Computed values

Q: What does MACE-MPA-0+D3(BJ) (machine-learned potential) give for GaScO3 in C2/m?
A: The lowest optical phonon at the zone centre (negative if imaginary) is 83.14 cm⁻¹.